HSE06 gives CsYMnBr6 (P312) (remark: doubtful) a hole effective mass m<sub>h</sub>* harmonically averaged over directions of 3.559 mₑ.